crystal & case & theory & remark & initial-state O 1s binding-energy shift (relative to its element's mean in the defect-free film) [eV] & initial-state O 1s binding-energy shift (relative to the same atom without the defect) [eV] \\
\hline
InGaZnO4 in a low-density amorphous state at 5.24 g/cm³ & O atom (bonded to 3 In; 3.76 Å from the defect) at an O vacancy (charge +2; the missing O was bonded to 1 In, 1 Ga and 1 Zn; nearest metals In at 2.5 Å, Zn at 2.7 Å, Ga at 2.8 Å, Zn at 3.0 Å and In at 3.1 Å) & r²SCAN & not checked against measurements; a learned potential made the glass; without the cell's charged background, about 0.2 eV higher per unit of positive charge; with the core hole its sign may differ & -0.65 & 0.10 \\